DFT results

* CrB-type HfAl (Cmcm, #63): DFT (PBEsol) electron-phonon coupling constant λ 0.446, electron mean free path at room temperature 4.984 nm
* LaRuNi (Imma): r2SCAN meta-GGA electron-phonon coupling constant λ 0.407, electron mean free path at room temperature 4.144 nm
* Ca$_{2}$Li$_{3}$Ga (Cm, #8): r2SCAN meta-GGA electron-phonon coupling constant λ 0.407, electron mean free path at room temperature 5.116 nm
* Au$_{2}$Pd$_{2}$In (C2/m, #12), on the lattice of Au2Cu2In: r2SCAN meta-GGA electron-phonon coupling constant λ 0.183, electron mean free path at room temperature 25.85 nm
* NbWAl (Cmcm, #63): r2SCAN meta-GGA electron-phonon coupling constant λ 0.303, electron mean free path at room temperature 10.69 nm
* IrAl$_{3}$ (P2/c, #13): DFT (PBEsol) electron-phonon coupling constant λ 0.369, electron mean free path at room temperature 8.540 nm
* MgSc$_{2}$In (Fm-3m, #225): r2SCAN meta-GGA electron-phonon coupling constant λ 0.165, electron mean free path at room temperature 7.939 nm
* Ti$_{2}$WRu (Fm-3m, #225): r2SCAN meta-GGA electron-phonon coupling constant λ 0.450, electron mean free path at room temperature 6.467 nm
* ordered MoAs$_{0.5}$P$_{0.5}$ (Pmc2$_{1}$, #26): r2SCAN meta-GGA electron-phonon coupling constant λ 0.506, electron mean free path at room temperature 3.541 nm
* HfCuSn (F-43m, #216): r2SCAN meta-GGA electron-phonon coupling constant λ 0.403, electron mean free path at room temperature 5.429 nm
* TiMo2Al (Ama2): r2SCAN meta-GGA electron-phonon coupling constant λ 0.861, electron mean free path at room temperature 1.815 nm
* MgYAgCu (F-43m, #216): r2SCAN meta-GGA (remark: doubtful: two programs disagree under PBEsol) electron-phonon coupling constant λ 0.656